DFT results

Compound	Symmetry	Case	Functional	Result
MoCr5AlGa	Pmm2	-	r²SCAN	maximum distance from Al to its first-shell neighbors 2.643 Å
Ag$_5$Al$_4$	Immm, #71	-	r²SCAN	maximum distance from Al to its first-shell neighbors 2.922 Å
In$_5$AlP$_5$Sb	Pmm2, #25	uniaxial strain ε = -2% along [100]	r²SCAN	maximum distance from Al to its first-shell neighbors 2.427 Å; avg. transverse strain ε$_T$ 0.544 %
HfZr$_2$CoNi$_2$Al$_3$	Amm2, #38	biaxial ε$_∥$ = -1%, (001) plane	r²SCAN	maximum distance from Al to its first-shell neighbors 3.000 Å; lattice strain Δd/d$_0$ of the (001) planes 1.004 %